Bi3Sb3S4Te5 (P1), 2D form, 1 layer by sX-LDA -> calculated band gap Eg 1.08 eV
InFe3Ir4O14 (R-3m) by hybrid DFT (HSE06) (remark: not the ground state; doubtful) -> calculated band gap Eg 0.00 eV
calcium oxide (CaO4) (P2/m) by DFT (PBEsol) -> calculated band gap Eg 0.00 eV
calcium palladium germanide (Ca6Pd2Ge) (P-62m), (10-10) face, 13.4 Å film by optB88-vdW -> calculated band gap Eg 0.00 eV
alpha-plumbic oxide (010) surface, 14.8 Å film by HSE12s -> calculated band gap Eg 1.15 eV; vs experiment: bulk PbO2 (β, P42/mnm): optical gap 1.7 eV
Nb2RhAu2 intermetallic (Immm), (001) face, 14.3 Å film by hybrid DFT (HSE06) -> calculated band gap Eg 0.00 eV
vanadium selenide (V5Se4) (I4/m) by hybrid DFT (HSE06) -> calculated band gap Eg 0.00 eV
Ba4Sr2Ca3 (C2/m) by HISS -> calculated band gap Eg 0.00 eV